DFT results

## strontium and tungsten co-doped tetragonal-phase HfO₂ (P42/nmc), at 3.12% and 3.12% of cation sites, respectively, stress-free, Hf₃₀SrWO₆₄ SQS supercell, one configuration
r2SCAN+rVV10 results
remark: the tetragonal cell is distorted, and is tetragonal only on average
effective coordination number of strontium: 7.8
mean bond length around Sr: 2.431 Å
effective coordination number of hafnium: 6.6
mean bond length around Hf: 2.133 Å
effective coordination number of tungsten: 5.0
mean bond length around W: 1.876 Å